Within LDA, GeSiN2O (P21) (+2.4% biaxial strain in the (001) plane) is found to have a cell volume per atom of 13.1 Å3/atom.